Simulation summary

Calculations on a Sb substitutional on Si (SbSi) in Bi2SiO5 (bismuth metasilicate) (Cmc2_1) (1 of 4 replaced) with r2SCAN0 yield a calculated gap between filled and empty levels of 2.356 eV, a net spin moment of the cell of 1 μB and a largest spin moment on one atom of 0.200 μB.
Calculations on a Ni substitutional on Sn (NiSn) in alpha-tin monosulfide (1 of 16 replaced) with TPSSh yield a calculated gap between filled and empty levels of 0.801 eV, a net spin moment of the cell of 2 μB and a largest spin moment on one atom of 1.337 μB.
Calculations on neutral antisite Si on the Pd sublattice (SiPd) in ZrPdSi (Pnma) (supercell size: 24 atoms) with HSE06 hybrid DFT yield a calculated gap between filled and empty levels of 0.000 eV.
With DFT (PBEsol), we obtain for a neutral Sb vacancy in Ba3Sb2P (P-62m) (36-atom cell) a calculated gap between filled and empty levels of 0.000 eV.